Formula	Symmetry	Functional	E<sub>surf</sub> [J m⁻²]
ZrOsAl (211) surface	Amm2	DFT-r2SCAN	2.22